Relaxed structures from a DFT study of the recoil ejection of I from the surface of Si(100)-(2×1), with one H on each dimer atom, then modified (H replaced by I: 6.8 per nm²)

They can include metastable forms, forms that only their symmetry keeps from distorting, and reference structures, such as a clean host or a free molecule. Many lattices were held, and may come from another functional. Learned potentials proposed many of the starting structures, and made any amorphous part.

A slab (16 H, 8 I and 56 Si atoms), relaxed in r2SCAN with the first 32 atoms held:
80
Lattice="10.8715 0 0 0 10.8715 0 0 0 25.4" pbc="T T F"
H 0.806 0.806 2.005
H 6.239 0.804 2
H 1.912 1.912 2.005
H 7.35 1.914 2
H 3.524 3.524 2.005
H 8.957 3.522 2
H 4.63 4.63 2.005
H 10.068 4.632 2
H 0.804 6.239 2
H 6.242 6.242 2.005
H 7.348 7.348 2.005
H 1.914 7.35 2
H 3.522 8.957 2
H 8.959 8.959 2.005
H 4.632 10.068 2
H 10.066 10.066 2.005
Si 0 0 2.928
Si 5.436 0 2.928
Si 2.718 2.718 2.928
Si 8.154 2.718 2.928
Si 0 5.436 2.928
Si 5.436 5.436 2.928
Si 2.718 8.154 2.928
Si 8.154 8.154 2.928
Si 4.077 1.359 4.287
Si 9.513 1.359 4.287
Si 1.359 4.077 4.287
Si 6.795 4.077 4.287
Si 4.077 6.795 4.287
Si 9.513 6.795 4.287
Si 1.359 9.513 4.287
Si 6.795 9.513 4.287
Si 5.458 2.696 5.634
Si 10.849 2.74 5.634
Si 0.022 8.131 5.634
Si 5.413 8.176 5.634
Si 8.13 0.024 5.653
Si 8.178 5.412 5.653
Si 2.694 5.46 5.653
Si 2.742 10.848 5.653
Si 1.35 1.368 6.917
Si 4.086 4.069 6.917
Si 6.786 6.804 6.917
Si 9.521 9.504 6.917
Si 6.782 1.372 7.082
Si 9.525 4.065 7.082
Si 1.347 6.807 7.082
Si 4.09 9.5 7.082
Si 0 0.001 8.235
Si 2.718 2.718 8.235
Si 5.436 5.436 8.235
Si 8.154 8.154 8.235
Si 5.436 0 8.481
Si 8.154 2.718 8.481
Si 0 5.436 8.481
Si 2.718 8.154 8.481
Si 9.553 1.26 9.72
Si 3.978 1.4 9.719
Si 1.458 4.036 9.72
Si 6.754 4.177 9.72
Si 4.117 6.696 9.72
Si 9.413 6.835 9.719
Si 6.894 9.472 9.72
Si 1.318 9.612 9.72
Si 0.448 2.27 10.851
Si 4.989 3.166 10.85
Si 5.884 7.706 10.851
Si 10.424 8.601 10.85
Si 2.148 0.57 10.996
Si 3.288 4.866 10.996
Si 7.584 6.006 10.996
Si 8.724 10.302 10.996
I 5.902 2.253 12.93
I 10.408 3.183 12.931
I 0.466 7.689 12.93
I 4.972 8.619 12.931
I 2.341 0.379 13.442
I 3.097 5.058 13.443
I 7.776 5.815 13.442
I 8.533 10.493 13.443
